DFT results

With MEAM (force field), we obtain for Co5Cu in P-6m2 (remark: without LO-TO splitting) a highest optical phonon frequency at Γ of 267 1/cm.